Calculated properties

At the HISS level, F occupying the oxygen site in underdense a-InGaZnO₄ (ρ = 5.24 g cm⁻³) (O site originally coordinated by Ga (1.82 Å) and two In (2.15 and 2.19 Å)) (remark: a learned potential made the glass; not checked against measurements; one site in one model) shows a Fermi level, counted upwards from the conduction band minimum, at which the ion takes two electrons and parts into a neutral O vacancy and a distant ion (charge +1) of 0.35 eV.